Formula; Case; Method; Remark; Polarisation switching barrier [meV per formula unit]; Energy of the polarization-reversed state with respect to the starting state, for a fixed dopant arrangement [meV per formula unit]; Spontaneous polarization P_s (half the switched charge along c) [μC/cm²]
polar orthorhombic (Pca21) Hf0.5Zr0.5O2 with La on 6.25% of the cation sites, Si on 3.12% of the cation sites and compensating vacancies on 1.56% of the O sites; stress-free, one quasi-random Zr15Hf14La2SiO63 cell, uniform polarization reversal with oxygen crossing the cation planes, through Pbcm; r2SCAN+rVV10; "not checked against measurements; includes an atom's hop to another site"; 140.4; 20.7; 70.1